DFT results

We ran HSE06 on Ga$_{2}$B$_{2}$N$_{3}$P (space group P3m1, trigonal) (remark: doubtful: it includes the strain energy of another functional's geometry) and found that its heat of formation is -0.42 eV/atom.